At the PBEsol, static, by perturbation theory level, CsAu(IO<sub>3</sub>)<sub>4</sub> [No. 1] shows a static powder SHG coefficient of 17.12 pm/V and a maximum static SHG coefficient for parallel polarizations of 30.63 pm/V. According to r2SCAN, static, by perturbation theory, Cs2LiVO4 [Cmc21] has a static powder SHG coefficient of 1.96 pm/V and a static second-harmonic d coefficient for like polarizations in the most favorable direction of 3.05 pm/V. At the r2SCAN, static, by perturbation theory level, RbTaO<sub>2</sub>(OH)<sub>2</sub> [No. 157] shows a static powder SHG coefficient of 4.78 pm/V and a static second-harmonic d coefficient for like polarizations in the most favorable direction of 9.35 pm/V. At the r2SCAN, static, by perturbation theory level, LiSi2N3 [Cmc21] shows a static powder SHG coefficient of 0.97 pm/V and a static second-harmonic d coefficient for like polarizations in the most favorable direction of 1.52 pm/V.